First-principles data

Sr6Al2O in Fm-3m by PBEsol -> lowest zone-center optical phonon frequency (negative if imaginary) -42.05 1/cm
C5H11NO2 in P21/c, at 6 gigapascals by r2SCAN+D3(BJ) -> lowest zone-center optical phonon frequency (negative if imaginary) 60.39 1/cm
MgZn2O3 in P3m1, uniaxial strain ε = +1.2% along [11-20] by PBEsol -> lowest zone-center optical phonon frequency (negative if imaginary) 54.81 1/cm
W2MoNi in Fm-3m by EAM (force field) -> lowest zone-center optical phonon frequency (negative if imaginary) 189.5 1/cm
Ti3NbFe2 in P4/mmm by HSE06 -> lowest zone-center optical phonon frequency (negative if imaginary) 132.4 1/cm
La2CF2 in R-3m by SevenNet-l3i5+D3(BJ) (machine-learned potential) -> lowest zone-center optical phonon frequency (negative if imaginary) 74.06 1/cm
MgMn3Te4 in P-43m by PET-OMat-S (machine-learned potential) (remark: not the ground state) -> lowest zone-center optical phonon frequency (negative if imaginary) 47.37 1/cm
Mg3In2O6 in R3m by PBEsol -> lowest zone-center optical phonon frequency (negative if imaginary) 57.56 1/cm, mean high-frequency relative permittivity 3.944, long-wavelength index of refraction (isotropic average) 1.986
ScGaAlN3 in P3m1, +1.8% shear strain between [0001] and [11-20] by PBEsol -> lowest zone-center optical phonon frequency (negative if imaginary) 125.7 1/cm, mean high-frequency relative permittivity 8.002, long-wavelength index of refraction (isotropic average) 2.829
RbKNaSb in P-3m1 by PBEsol -> lowest zone-center optical phonon frequency (negative if imaginary) 38.22 1/cm
Fe2CoPt2Ni3 in Pmmm by EAM (force field) -> lowest zone-center optical phonon frequency (negative if imaginary) 88.25 1/cm
Cd2GeO4 in I4/mmm by MACE-MPA-0 (machine-learned potential) -> lowest zone-center optical phonon frequency (negative if imaginary) -108.1 1/cm
MnNi3S4 in P-43m by vdW-DF-C09 -> lowest zone-center optical phonon frequency (negative if imaginary) 102.3 1/cm
Cd3HgS3Se in P4/mmm by PET-MAD-S 1.6 (machine-learned potential) -> lowest zone-center optical phonon frequency (negative if imaginary) 44.61 1/cm
Na2UO4 in Cmmm by r2SCAN -> lowest zone-center optical phonon frequency (negative if imaginary) 73.31 1/cm
VAg in P21/m by MACE-MPA-0 (machine-learned potential) (remark: doubtful) -> lowest zone-center optical phonon frequency (negative if imaginary) 43.06 1/cm
Pb4SnSe2Te3 in I4mm by GFN1-xTB (tight binding) -> lowest zone-center optical phonon frequency (negative if imaginary) -51.48 1/cm
Ca2HfSc3Ir4 in C222 by MACE-MPA-0 (machine-learned potential) -> lowest zone-center optical phonon frequency (negative if imaginary) 45.87 1/cm
CaLu3Se4 in Cmmm by SevenNet-0 (machine-learned potential) -> lowest zone-center optical phonon frequency (negative if imaginary) 12.53 1/cm
BaSrScSbO6 in R3 by PBEsol -> lowest zone-center optical phonon frequency (negative if imaginary) -27.18 1/cm, mean high-frequency relative permittivity 4.418, long-wavelength index of refraction (isotropic average) 2.102, birefringence Δn (ne − no) -0.008
ZnRhSi2 in P4/nmm by PET-OMAD-S (machine-learned potential) -> lowest zone-center optical phonon frequency (negative if imaginary) 73.03 1/cm
Zr2MoGe2Si4 in C222 by PET-OMat-S (machine-learned potential) -> lowest zone-center optical phonon frequency (negative if imaginary) 109.2 1/cm
Nb2Co2GaBi in I-42d by PBEsol -> lowest zone-center optical phonon frequency (negative if imaginary) 86.20 1/cm
Li2InScSSe3 in P1 by PET-OMat-S (machine-learned potential) -> lowest zone-center optical phonon frequency (negative if imaginary) 64.25 1/cm
NaAc2FeSe6 in Fm-3m by PBEsol -> lowest zone-center optical phonon frequency (negative if imaginary) -70.41 1/cm
BaCeFe2O6 in P4/mmm by SevenNet-l3i5 (machine-learned potential) -> lowest zone-center optical phonon frequency (negative if imaginary) -115.7 1/cm
V8Pt in I4/mmm by PBEsol -> lowest zone-center optical phonon frequency (negative if imaginary) 129.5 1/cm
La2AlSi2 in Immm by PBEsol -> lowest zone-center optical phonon frequency (negative if imaginary) 92.72 1/cm
CrNi4 in I4/m by MACE-MPA-0 (machine-learned potential) -> lowest zone-center optical phonon frequency (negative if imaginary) 168.8 1/cm
Co2Ti3Ge4 in C2/m by PBEsol -> lowest zone-center optical phonon frequency (negative if imaginary) 76.48 1/cm
NbFe2Al in P4/mmm by HSE06 -> lowest zone-center optical phonon frequency (negative if imaginary) 200.7 1/cm
C20H12As4S4 in C2/c by rVV10 -> lowest zone-center optical phonon frequency (negative if imaginary) 12.42 1/cm